Simulation summary

## amorphous As2Se3, reaction As-As + H2 → As-H + H-As of one molecule with one As-As bond, at one 2.51 Å bond picked for a low transition state and as typical, with the attacked As bonded to 1 Se and 2 As, and the leaving As to 2 Se and 1 As at angles of 89° and 107° to the bond, at the transition state
r2SCAN+rVV10 results
remark: a learned potential made the glass; other bonds change too
Bader charge on the attacked As atom: 0.17 e
net Bader charge on the departing As: 0.50 e
Bader charge of the molecule-derived attacking H: 0.05 e
Bader charge q(H) of the transferred atom: -0.24 e